compound & space group & system & functional & result \\
\hline
Zn4In3AlP4Te4 & R3m & (11-20) surface & DFT (r2SCAN) & γ$_{surf}$ 0.63 J/m2 \\
Bi$_2$SnTe$_4$ & #166 & - & derived from perturbation theory for the dielectric response (r2SCAN) & maximum refractive index n over all polarization directions 5.81; ⟨Z*⟩(Sn) 5.86 e \\